{"formula": "Ni₂Ba₂KF₉", "sg": "R3m", "xc": "r2SCAN+U", "energy above the hull (EAH) [meV atom⁻¹]": 9, "ρ_calc [g/cm³]": 5.04}
{"formula": "SnZnCuTi", "sg": "Pmmm", "xc": "r2SCAN meta-GGA", "electronic DOS at the Fermi energy [per eV per atom]": 0.40}
{"formula": "EuCO₂Cl", "sg": "C2/m", "xc": "r2SCAN meta-GGA", "energy above the hull (EAH) [meV atom⁻¹]": 48, "E_coh [eV/atom]": 5.57, "ρ_calc [g/cm³]": 4.95}
{"formula": "InZnIr₂Co₂Hf₂", "sg": "P-4m2", "xc": "r2SCAN meta-GGA", "minimum Co–Zn interatomic distance [Å]": 2.69, "minimum Hf–Co interatomic distance [Å]": 2.69, "minimum Hf–Ir interatomic distance [Å]": 2.70, "minimum Ir–In interatomic distance [Å]": 2.75}
{"formula": "Cu2Ti3Nb(PO4)6", "sg": "R3", "xc": "r2SCAN+U", "heat of formation [eV/atom]": -2.58}
{"formula": "RbFr₃F₄", "sg": "Cmmm", "xc": "r2SCAN meta-GGA", "calculated lowest direct bandgap [eV]": 5.28, "calculated band gap with SOC [eV]": 4.99, "calculated direct gap E_g,dir with spin-orbit coupling included [eV]": 5.11}
{"formula": "AcHCl₂", "sg": "P2₁/m", "xc": "r2SCAN meta-GGA", "electron effective mass [m0]": 1.80}
{"formula": "CuLaSi₃", "sg": "Cmmm", "xc": "r2SCAN meta-GGA", "volume per atom [Å^3/atom]": 18.5}
{"formula": "Tl4BiSc3Te8", "sg": "R-3m", "xc": "r2SCAN+rVV10", "minimum Sc–Te interatomic distance [Å]": 2.96, "minimum Bi–Te interatomic distance [Å]": 3.09, "minimum Tl–Te interatomic distance [Å]": 3.33}
{"formula": "K3WBr2Cl6", "sg": "C2/m", "xc": "r2SCAN+U+rVV10", "depth of the other spin channel's band edge below the valence band maximum [eV]": 0.01, "energy separation between the spin-up and spin-down conduction band minima [eV]": 0.56}
{"formula": "Ga₂Pt₂TiHfLi₂", "sg": "P-4m2", "xc": "r2SCAN+SOC", "magnitude of the valence-band spin splitting [meV]": 64, "CB spin splitting [meV]": 0.00}
{"formula": "Zn₆AuPd₂", "sg": "P-62m", "xc": "r2SCAN meta-GGA", "resistivity–mean free path product along the worst axis [×10⁻¹⁶ Ω m²]": 12.8}